Calculated properties

compound; case; theory; remark; result
bare (111) face of copper; "reaction Ru(EtCp)2 → C14H17Ru* + H* (by C-H scission; Ru(EtCp)2 = bis(ethylcyclopentadienyl)ruthenium) at a full inhibitor layer of methanethiol (bound by MeSH → CH3S* + ½ H2; 6.1 per nm²), less one molecule per cell,, 1.48 nm² cell, gas at 10 Pa"; transition-state theory on r2SCAN+rVV10; "not checked against measurements; an unconfirmed saddle; the inhibitors move aside, over an unknown barrier; with estimated vibrations"; "E_a(from adsorbed state, 250 °C) in the Arrhenius rate law 1.55 eV; log10 of the prefactor of the reaction from the adsorbed state in s⁻¹ at 250 °C 13.9; log10 of the forward rate constant from the adsorbed state (s⁻¹) at 250 °C -1.1; log10 of the reverse rate constant in s⁻¹ at 250 °C 6.5; log10 γ (γ = reaction probability per collision) at 250 °C -11.7"
a-Si3N4 with 4.3 NH2/nm² and 4.3 NH/nm²; "reaction N-H* + HfI4 → N-HfI3* + HI at a full inhibitor layer of butanal (bound by butanal → C4H8O*; 0.9 per nm²), 1.16 nm² cell, gas at 10 Pa"; transition-state theory on r2SCAN+rVV10; "not checked against measurements; its edge-sharing tetrahedra may be unusually reactive; one patch of a glass that a learned potential made; the slab has a lower form; with estimated vibrations"; "E_a(from adsorbed state, 250 °C) in the Arrhenius rate law 0.52 eV; log10 of the prefactor of the reaction from the adsorbed state in s⁻¹ at 250 °C 13.1; log10 of the forward rate constant from the adsorbed state (s⁻¹) at 250 °C 8.1; log10 γ (γ = reaction probability per collision) at 250 °C 0.0"
amorphous HfO2 with 6.7 OH/nm²; "reaction C5H13O3Si* + H2 → C5H14O3Si + H* at a full inhibitor layer of trimethoxy(propyl)silane (bound by Si(nPr)(OMe)3 + H* → SiC5H13O2* + CH4O; 2.5 per nm²), 1.19 nm² cell, gas at 10 Pa"; transition-state theory on r2SCAN+rVV10; "this method missed its lab check on layers' densities and losses; a higher saddle may lie on the way; an approximate top, which may be no true saddle; an unconfirmed saddle; one patch of a glass that a learned potential made; the reference surface relaxed to a lower form; the saddle may be that of another motion; with estimated vibrations"; "E_a(from adsorbed state, 250 °C) in the Arrhenius rate law 1.66 eV; log10 of the prefactor of the reaction from the adsorbed state in s⁻¹ at 250 °C 9.7; log10 of the forward rate constant from the adsorbed state (s⁻¹) at 250 °C -6.3; log10 of the reverse rate constant in s⁻¹ at 250 °C 12.8; log10 γ (γ = reaction probability per collision) at 250 °C -20.5"
amorphous SiO2 with 4.1 OH/nm²; "reaction [CHO2]* + Ru(EtCp)2 → EtCp* + [CHO2]Ru(EtCp) (Ru(EtCp)2 = bis(ethylcyclopentadienyl)ruthenium) at a full inhibitor layer of HCOOH (bound by HCOOH + OH* → CHO2* + H2O; 4.1 per nm²), 1.45 nm² cell, gas at 10 Pa"; transition-state theory on HSE06-D3(BJ)//r2SCAN+rVV10; "not checked against measurements; from a constrained structure, not a true saddle; one patch of a glass that a learned potential made; the slab has a lower form; with estimated vibrations"; "E_a(from adsorbed state, 250 °C) in the Arrhenius rate law 3.73 eV; log10 of the forward rate constant from the adsorbed state (s⁻¹) at 250 °C -24.9; log10 of the reverse rate constant in s⁻¹ at 250 °C 1.3; log10 γ (γ = reaction probability per collision) at 250 °C -35.7"
amorphous Al2O3 with 7.2 OH/nm²; "reaction O-[C3H9Si]* + MoF6 → O-MoF5* + [C3H9Si]F at a full inhibitor layer of (dimethylamino)trimethylsilane (bound by SiMe3(NMe2) + H* → SiC3H9* + C2H7N; 2.7 per nm²), 1.11 nm² cell, gas at 10 Pa"; transition-state theory on r2SCAN+rVV10; "not checked against measurements; one patch of a glass that a learned potential made; the slab has a lower form; with estimated vibrations"; "E_a(from adsorbed state, 400 °C) in the Arrhenius rate law 0.87 eV; log10 of the prefactor of the reaction from the adsorbed state in s⁻¹ at 400 °C 10.3; log10 of the forward rate constant from the adsorbed state (s⁻¹) at 400 °C 3.8; log10 of the reverse rate constant in s⁻¹ at 400 °C 1.2; log10 γ (γ = reaction probability per collision) at 400 °C -8.6"
bare C54-TiSi2(001); "reaction [C4H9S]* + HfCl4 → Cl* + [C4H9S]HfCl3 at a full inhibitor layer of butanethiol (bound by BuSH → C4H9S* + H*; 5.1 per nm²), 1.57 nm² cell, gas at 10 Pa"; transition-state theory on rev-vdW-DF2//r2SCAN+rVV10; "not checked against measurements; a higher saddle may lie on the way; from a constrained structure, not a true saddle; other bonds change too; the slab has a lower form; with estimated vibrations"; "E_a(from adsorbed state, 250 °C) in the Arrhenius rate law 2.66 eV; log10 of the forward rate constant from the adsorbed state (s⁻¹) at 250 °C -13.7; log10 of the reverse rate constant in s⁻¹ at 250 °C -3.2; log10 γ (γ = reaction probability per collision) at 250 °C -27.8"
bare (0001) face of ruthenium; "reaction Ru(EtCp)2 → C14H17Ru* + H* (by C-H scission; Ru(EtCp)2 = bis(ethylcyclopentadienyl)ruthenium) at a full inhibitor layer of bis(dimethylamino)dimethylsilane (bound by SiMe2(NMe2)2 → SiC6H17N2* + ½ H2; 1.9 per nm²), less one molecule per cell,, 1.57 nm² cell, gas at 10 Pa"; transition-state theory on optB88-vdW//r2SCAN+rVV10; "not checked against measurements; an unconfirmed saddle; with estimated vibrations"; "E_a(from adsorbed state, 250 °C) in the Arrhenius rate law 0.36 eV; log10 of the forward rate constant from the adsorbed state (s⁻¹) at 250 °C 9.3; log10 of the reverse rate constant in s⁻¹ at 250 °C 8.9; log10 γ (γ = reaction probability per collision) at 250 °C 0.0"
bare (110) face of molybdenum; "reaction Mo(CO)6 → Mo(CO)5* + CO* at a full inhibitor layer of 1-hexyne (bound by BuCCH → C6H9* + ½ H2; 5.9 per nm²), 1.54 nm² cell, gas at 10 Pa"; transition-state theory on r2SCAN+rVV10; "not checked against measurements; from a constrained structure, not a true saddle; with estimated vibrations"; "E_a(from adsorbed state, 250 °C) in the Arrhenius rate law 5.64 eV; log10 of the prefactor of the reaction from the adsorbed state in s⁻¹ at 250 °C 9.0; log10 of the forward rate constant from the adsorbed state (s⁻¹) at 250 °C -45.4; log10 γ (γ = reaction probability per collision) at 250 °C -59.5"
bare TiN(100); "reaction Ru(tmm)(CO)3 → Ru(tmm)(CO)2* + CO* (Ru(tmm)(CO)3 = tricarbonyl(trimethylenemethane)ruthenium) at a full inhibitor layer of acetic acid (bound by AcOH → C2H3O2* + ½ H2; 5.6 per nm²), 1.78 nm² cell, gas at 10 Pa"; transition-state theory on rev-vdW-DF2//r2SCAN+rVV10; "not checked against measurements; from a constrained structure, not a true saddle; its electronic state is in doubt; with estimated vibrations"; "E_a(from adsorbed state, 250 °C) in the Arrhenius rate law 3.51 eV; log10 of the forward rate constant from the adsorbed state (s⁻¹) at 250 °C -22.5; log10 γ (γ = reaction probability per collision) at 250 °C -37.4"
bare (110) face of tungsten; "reaction HfCp(NMe2)3 → C11H22HfN3* + H* (by C-H scission; HfCp(NMe2)3 = (cyclopentadienyl)tris(dimethylamido)hafnium) at a full inhibitor layer of acetylacetone (enol) (bound by Hacac → C5H7O2* + ½ H2; 2.7 per nm²), less one molecule per cell,, 1.48 nm² cell, gas at 10 Pa"; transition-state theory on optB88-vdW//r2SCAN+rVV10; "not checked against measurements; with estimated vibrations"; "E_a(from adsorbed state, 250 °C) in the Arrhenius rate law 1.19 eV; log10 of the forward rate constant from the adsorbed state (s⁻¹) at 250 °C 1.6; log10 of the reverse rate constant in s⁻¹ at 250 °C 2.9; log10 γ (γ = reaction probability per collision) at 250 °C -3.5"
amorphous Ta2O5 with 4.7 OH/nm²; "reaction C5H13O2Si* + H2 → C5H14O2Si + H* at a full inhibitor layer of trimethoxy(propyl)silane (bound by Si(nPr)(OMe)3 + H* → SiC5H13O2* + CH4O; 1.6 per nm²), 1.27 nm² cell, gas at 10 Pa"; transition-state theory on ωB97M-V//r2SCAN+rVV10; "r2SCAN+rVV10 missed its lab check on layers' densities and losses; one patch of a glass that a learned potential made; the slab has a lower form"; "E_a(from adsorbed state, 250 °C) in the Arrhenius rate law 2.51 eV; log10 of the forward rate constant from the adsorbed state (s⁻¹) at 250 °C -12.9; log10 of the reverse rate constant in s⁻¹ at 250 °C 1.8; Arrhenius desorption energy E_des of the gaseous product, T = 250 °C 1.15 eV; log10(k_des/s⁻¹) of the gaseous product at 250 °C 8.1; log10 γ (γ = reaction probability per collision) at 250 °C -26.6"
hydroxylated monoclinic ZrO2(-111) with 4.5 bridging OH nm⁻²; reaction OH* + aniline → NHPh* + H2O, 1.33 nm² cell, gas at 10 Pa; transition-state theory on rev-vdW-DF2//r2SCAN+rVV10; "this method missed its lab check on sticking probabilities; includes a rearrangement of the surface"; "E_a(from adsorbed state, 250 °C) in the Arrhenius rate law 0.37 eV; log10 of the forward rate constant from the adsorbed state (s⁻¹) at 250 °C 8.8"